{"compound": "orthorhombic erbium manganite", "method": "r2SCAN+U", "ρ [g cm⁻³]": 8.07, "ΔE vs. competing phases [meV/atom]": 21, "experiment": "ErMnO3 (hexagonal, P63cm): density = 7.282 g/cm³ (X-ray diffraction)"}
{"compound": "Ca3HoPd4", "space_group": "P4/mmm, tetragonal", "method": "r²SCAN", "ρ [g cm⁻³]": 6.88, "ΔE vs. competing phases [meV/atom]": 1, "density of states at the Fermi level [per eV per atom]": 0.34}
{"compound": "Ca23ZnZr4O32", "space_group": "Amm2, orthorhombic", "method": "r2SCAN0", "ρ [g cm⁻³]": 3.62, "ΔE vs. competing phases [meV/atom]": 33}
{"compound": "Sc3SbTe2", "space_group": "C2/m", "method": "r2SCAN+rVV10", "ρ [g cm⁻³]": 5.62, "ΔE vs. competing phases [meV/atom]": 41, "cohesion energy [eV atom⁻¹]": 4.68, "density of states at the Fermi level [per eV per atom]": 0.57}
{"compound": "Ag3Sn2Ge3P6", "space_group": "I-43m, cubic", "method": "r²SCAN", "ρ [g cm⁻³]": 5.47, "ΔE vs. competing phases [meV/atom]": -12, "cohesion energy [eV atom⁻¹]": 3.43}
{"compound": "Ag8Cu8Zn8Sn7TcSe32", "space_group": "C2, monoclinic", "method": "r2SCAN+rVV10", "ρ [g cm⁻³]": 5.77, "ΔE vs. competing phases [meV/atom]": 55, "cohesion energy [eV atom⁻¹]": 3.36, "density of states at the Fermi level [per eV per atom]": 0.02}
{"compound": "TiCrAs", "space_group": "P-62m, hexagonal", "system": "spin polarisation off", "method": "r²SCAN", "ρ [g cm⁻³]": 6.97, "cohesion energy [eV atom⁻¹]": 4.25, "density of states at the Fermi level [per eV per atom]": 0.505}
{"compound": "Ti5Ni2Zn4", "space_group": "I4/mmm, tetragonal", "method": "r²SCAN", "ρ [g cm⁻³]": 6.44, "ΔE vs. competing phases [meV/atom]": 73, "cohesion energy [eV atom⁻¹]": 3.77, "density of states at the Fermi level [per eV per atom]": 0.75}
{"compound": "PtIn31Te16Se32", "space_group": "Cm, monoclinic", "method": "r2SCAN+rVV10", "ρ [g cm⁻³]": 5.13, "ΔE vs. competing phases [meV/atom]": 43, "cohesion energy [eV atom⁻¹]": 3.23}
{"compound": "black dioptase (copper(II) metasilicate)", "method": "r2SCAN+U", "ρ [g cm⁻³]": 2.97, "ΔE vs. competing phases [meV/atom]": 36}
{"compound": "HfTa5N6", "space_group": "P-62m", "method": "r²SCAN", "ρ [g cm⁻³]": 14.03, "ΔE vs. competing phases [meV/atom]": 37, "cohesion energy [eV atom⁻¹]": 7.65, "density of states at the Fermi level [per eV per atom]": 0.15}
{"compound": "HfMo2Al4", "space_group": "I4/mmm, tetragonal", "method": "r²SCAN", "ρ [g cm⁻³]": 6.99, "ΔE vs. competing phases [meV/atom]": 45, "cohesion energy [eV atom⁻¹]": 4.93, "density of states at the Fermi level [per eV per atom]": 0.43}
{"compound": "Ba2S3", "space_group": "I41md, tetragonal", "method": "r2SCAN+rVV10", "ρ [g cm⁻³]": 4.33, "ΔE vs. competing phases [meV/atom]": 39, "cohesion energy [eV atom⁻¹]": 4.69, "experiment": "density = 4.13 g/cm³ (single crystal, X-ray density, X-ray diffraction)"}
{"compound": "Ba3Si2B6O16", "space_group": "P-1", "method": "r2SCAN+rVV10", "ρ [g cm⁻³]": 4.29, "ΔE vs. competing phases [meV/atom]": -18, "cohesion energy [eV atom⁻¹]": 6.71}
{"compound": "ScInSe2", "space_group": "R-3m, rhombohedral", "method": "r2SCAN+rVV10", "ρ [g cm⁻³]": 5.26, "ΔE vs. competing phases [meV/atom]": 35, "cohesion energy [eV atom⁻¹]": 4.42}
{"compound": "ZrTaRu2", "space_group": "P4/mmm, tetragonal", "method": "r²SCAN", "ρ [g cm⁻³]": 11.91, "ΔE vs. competing phases [meV/atom]": 45, "cohesion energy [eV atom⁻¹]": 7.09, "density of states at the Fermi level [per eV per atom]": 0.64}
{"compound": "rhombohedral perovskite lanthanum gallium oxide", "method": "r²SCAN", "ρ [g cm⁻³]": 7.23, "ΔE vs. competing phases [meV/atom]": -15, "cohesion energy [eV atom⁻¹]": 6.02, "experiment": "LaGaO3 (perovskite, Pnma): density = 7.208 g/cm³ (from unit-cell volume)"}
{"compound": "Ag2CdSiS4", "space_group": "Pmn21", "method": "r2SCAN+rVV10", "ρ [g cm⁻³]": 4.60, "ΔE vs. competing phases [meV/atom]": -7, "cohesion energy [eV atom⁻¹]": 3.66}
{"compound": "CuIn7Ga8Sb16", "space_group": "I-42m, tetragonal", "method": "r2SCAN+rVV10", "ρ [g cm⁻³]": 5.70, "ΔE vs. competing phases [meV/atom]": 43, "cohesion energy [eV atom⁻¹]": 3.01, "density of states at the Fermi level [per eV per atom]": 0.17}
{"compound": "Hf6Co7Al16", "space_group": "Fm-3m", "system": "no spin", "method": "r²SCAN", "ρ [g cm⁻³]": 7.54, "cohesion energy [eV atom⁻¹]": 4.96, "density of states at the Fermi level [per eV per atom]": 0.879}
{"compound": "SrSn3Se4", "space_group": "R-3m, rhombohedral", "method": "r2SCAN+rVV10", "ρ [g cm⁻³]": 5.63, "ΔE vs. competing phases [meV/atom]": 66, "cohesion energy [eV atom⁻¹]": 3.78}
{"compound": "rock-salt magnesium sulphide", "method": "GGA-PBEsol", "ρ [g cm⁻³]": 2.69, "ΔE vs. competing phases [meV/atom]": -748, "experiment": "density = 2.68 g/cm³ (cubic, 298 K)"}
{"compound": "NdMnSi", "space_group": "P4/nmm, tetragonal", "method": "r²SCAN", "ρ [g cm⁻³]": 6.00, "ΔE vs. competing phases [meV/atom]": -57}
{"compound": "RbLiZn2O3", "space_group": "P42/mnm, tetragonal", "method": "r2SCAN+rVV10", "ρ [g cm⁻³]": 5.03, "ΔE vs. competing phases [meV/atom]": -15, "cohesion energy [eV atom⁻¹]": 3.78}